compound & symmetry & system & method & remark & result \\
\hline
Sn2TeS6 & P-31m, no. 162 & two-dimensional structure, 4-layer stack & revTPSS & - & electron affinity χ 4.93 eV \\
majindeite (Mo3Mg2O8) & - & Fe-for-Mg substitution (4-fold site), on 1 of 4 sublattice sites & r²SCAN+rVV10 & doubtful: this method may have relaxed the cell to another structure than the given one & calculated largest spacing between adjacent energy levels near the Fermi level 0.401 eV; calculated gap between the highest occupied and lowest unoccupied levels 0.000 eV \\
AuKCl2 & C2/m, no. 12 & (100) slab, thickness t = 4.1 Å & GAM & - & electron affinity χ 2.39 eV \\
TaTi & P4/nmm, no. 129 & - & HSE & doubtful: it includes the strain energy of another functional's geometry & formation energy from the elements 0.12 eV atom⁻¹ \\
YPtPdIn & P63mc & Ti substituting for Y, 1 in 8 & GGA-PBEsol & - & substitutional energy 1.67 eV \\
InRuBa2O6 & Fm-3m, no. 225 & Cl-for-O substitution, on 1 of 18 sublattice sites & GGA-PBEsol & not the ground state & substitutional energy 2.05 eV \\
TiNb2Mo3 & Cmm2 & neutral Nb vacancy (next to 10 Nb and 4 Ti), 24-atom cell & r²SCAN & - & mean radial displacement of the defect's first coordination shell (positive outward) -0.026 Å; maximum host-atom displacement 0.236 Å \\
Ni5As2 & C2/c, no. 15 & neutral Ni vacancy (11-fold site), 28-atom supercell, Ni-rich conditions & SevenNet-l3i5 (machine-learned potential) & - & formation enthalpy 0.13 eV \\
MgCdZnO3 & P63mc & neutral Zn-on-Cd antisite, 48-atom cell, from the pure elements & GGA-PBEsol & - & formation enthalpy -1.08 eV \\
KCNSe & P21/c, no. 14 & - & HSE & - & calculated lowest direct band-gap energy E_dir 4.678 eV \\
Al4TiGeO10 & Amm2 & - & LDA & - & calculated largest spacing between adjacent energy levels near the Fermi level 3.151 eV; calculated gap between the highest occupied and lowest unoccupied levels 3.151 eV \\
SnZn2Mg3 & P4/mmm, no. 123 & (110) slab, thickness t = 9.4 Å & LDA & doubtful: it includes the strain energy of another functional's geometry & γ_surf 0.70 J m-2 \\
CrInCuS4 & Imma, no. 74 & Fe-for-Cu substitution, on 1 of 4 sublattice sites & GGA-PBEsol & - & DOS within ~0.4 eV of EF 0.512 states/eV per atom; spin polarisation in the vicinity of the Fermi level 42.88 %; total magnetization of the cell 14.68 Bohr magnetons; largest atomic spin magnetic moment 3.154 Bohr magnetons \\
kesterite ZnCu2GeS4 & - & Ir-for-Zn substitution, on 1 of 4 sublattice sites & MS0 & doubtful: it includes the strain energy of another functional's geometry & substitutional energy 3.50 eV \\
NbZr5Hf2N8 & P2/m, no. 10 & neutral N vacancy (next to 2 Hf and 4 Zr), 32 atoms per supercell & r²SCAN+D3(BJ) & - & DOS within ~0.4 eV of EF 0.325 states/eV per atom \\
MoCS & Cmc21, no. 36 & (010) slab, thickness t = 20.2 Å & GGA-PBEsol & - & electron work function 4.87 eV \\
Ca2Pd3AuAs4 & P-4m2 & neutral As vacancy (site 2 of 3), 40-atom cell & GGA-PBEsol & doubtful: it relaxed to a cell whose proportions differ from the given one's by over 8% & DOS within ~0.4 eV of EF 0.421 states/eV per atom \\
gamma-Nb5Si3 & - & Co-for-Si substitution, on 1 of 12 sublattice sites & r²SCAN & - & substitutional energy 1.79 eV \\
SrIrIn2Ga2 & Pmma & neutral Ir vacancy, 24-atom cell, from the pure elements & r²SCAN & - & formation enthalpy 2.09 eV \\
Rh2MnSc & P4/mmm, no. 123 & Ti-for-Sc substitution, on 1 of 8 sublattice sites & MACE-MPA-0 (machine-learned potential) & - & substitutional energy 0.22 eV \\
Na2CdBr4 & Cmmm & neutral Na-on-Cd antisite, 28-atom cell & r²SCAN & - & total magnetization of the cell 1 Bohr magnetons; largest atomic spin magnetic moment 0.102 Bohr magnetons \\
ordered In0.25Al0.75As0.5Sb0.5 & P3m1, no. 156 & (11-20) slab, thickness t = 10.6 Å & HSE & - & electron affinity χ 3.72 eV \\
Na3LiCa4Tl4Sn4 & P-43m & - & GGA-PBEsol & doubtful: the k-mesh, or the interpolation on it, may be too coarse & excess enthalpy over a mechanical mixture of F-43m NaCaTlSn and F-43m LiCaTlSn -1.806 meV/atom \\
ordered HgGe0.5Si0.5P2 & I-4, no. 82 & - & r²SCAN & - & length of lattice vector a 5.691 Å; c 10.75 Å \\
Al6AuDy2Si4 & R-3m, no. 166 & - & GGA-PBEsol & not the ground state & DOS within ~0.4 eV of EF 0.866 states/eV per atom; spin polarisation in the vicinity of the Fermi level -74.43 %; largest atomic spin magnetic moment 4.615 Bohr magnetons \\
BaY2O4 & Fd-3m & neutral O vacancy, 28-atom cell, from the pure elements & HSE & doubtful: it includes the strain energy of another functional's geometry & formation enthalpy 6.35 eV \\
Co4B3 & C2/c, no. 15 & neutral antisite Co on the B sublattice (9-fold site), 42-atom supercell, B-rich conditions & SevenNet-l3i5 (machine-learned potential) & - & formation enthalpy 3.73 eV \\
Ge6SiC & Cm & (010) surface, 7.5 Å film & GGA-PBEsol & - & electron affinity χ 4.61 eV \\
IrRu2Si3 & P4/mmm, no. 123 & (110) slab, thickness t = 8.3 Å & TM & doubtful & DOS within ~0.2 eV of EF 0.264 states/eV per atom \\
LaTiO3 & P-1 & neutral La interstitial, 30-atom cell, from the pure elements & rev-vdW-DF2 & doubtful: it includes the strain energy of another functional's geometry & formation enthalpy 1.04 eV \\
Ru3NbTaTi & P4mm, no. 99 & (110) slab, thickness t = 6.5 Å & GGA-PBEsol & - & electron work function 4.61 eV \\
NiPd2Pt2Fe4 & C2/m, no. 12 & (100) slab, thickness t = 10.7 Å & HSE & doubtful: it includes the strain energy of another functional's geometry & γ_surf 1.86 J m-2 \\